According to DFT (r2SCAN), interstitial Cu at the Σ3 (111)[1-10] symmetric tilt grain boundary in rock-salt TiN (most stable interstitial site, solute coverage of 1 atom per 0.70 nm²) (remark: not checked against measurements) has a ΔE_seg (bulk interstitial reference in TiN, negative = segregation favored) of -0.16 eV.